Simulation summary

Crystal	System	Theory	Average transverse strain [%]
tetragonal rutile SnO$_{2}$	ε_[110] = +1.6%, uniaxial	HSE	-0.197